DFT results

Ce<sub>2</sub>N<sub>2</sub>Se (P6<sub>3</sub>/mmc)
functional: r²SCAN shifted to the HSE06 gap
calculated absorption onset energy minus bandgap: 0.22 eV
photon energy hν at the 10 per micron onset of direct absorption: 2.18 eV
direct absorption coefficient at 589 nm: 1.1 per μm
photovoltaic efficiency limit of a 0.5 μm film from direct optical transitions: 19.9 %

Sc6NiRh2 (Fmmm)
functional: r²SCAN
mean atomic volume: 19 Å3/atom

Rb2FeTe2 (Ibam)
functional: r²SCAN+rVV10
electron effective mass along the c axis: 4.5 mₑ

Cu<sub>2</sub>AgZn (Cmcm)
functional: r²SCAN
avg. Bader vol. (Cu): 12.5 Å³
avg. Bader vol. (Ag): 16.5 Å³
avg. Bader vol. (Zn): 12.2 Å³